Simulation summary

We ran r²SCAN+rVV10 on a surface F atom (bonded to Hf, and to Hf of the adsorbate; 0.3 Å below the adsorbate-free surface's top heavy atom) beside intact adsorbed Hf(NMe2)4 on F-terminated m-HfO2(-111) (18.3 F nm⁻²) (surface coverage 0.76 nm⁻²) (remark: the surface is metastable, as it has a lower form; a bond of the surface opens) and found that its fluorine–hafnium bond length is 2.02 Å and its surface–adsorbate F–Hf bond length is 2.49 Å.